RbEuI<sub>3</sub> in Cmcm, no. 63, at 300 K by r²SCAN+rVV10 → 100 × F<sub>cubic</sub>/F<sub>harmonic</sub> at classical thermal displacements 28, Γ<sub>4ph</sub> as a percentage of Γ<sub>total</sub> for heat-carrying phonons 21, percentage contribution of tunneling to thermal conductivity 25